Compound & Symmetry & System & Method & DOS within ~0.4 eV of E$_F$ [states/eV per atom] & Maximum site-projected spin moment [Bohr magnetons] \\
\hline
Hf2CoIn & P4/mmm & spins alternating (001) planes & r2SCAN-L & 0.768 & 0.968 \\